First-principles data

PBEsol (partly with r2SCAN force constants) + T-matrix and Boltzmann transport run on 3C-SiC, tantalum substitutional on carbon, charge state +1, off-center Ta, free-carrier scattering neglected, defect concentration 1×10²⁰ cm⁻³ (remark: the same calculation in r2SCAN missed its lab check on dopants that give free carriers; from a small supercell, whose images affect the defect strongly) finished: ⟨τph-def⁻¹⟩ at 2 THz (mass difference only) = 4.6 ns⁻¹, ⟨τph-def⁻¹⟩ at 3 THz (mass difference only) = 67 ns⁻¹, ⟨τph-def⁻¹⟩ at 4 THz (mass difference only) = 770 ns⁻¹, ⟨τph-def⁻¹⟩ at 6 THz (mass difference only) = 120 ns⁻¹, ⟨τph-def⁻¹⟩ at 8 THz (mass difference only) = 66 ns⁻¹, ⟨τph-def⁻¹⟩ at 12 THz (mass difference only) = 94 ns⁻¹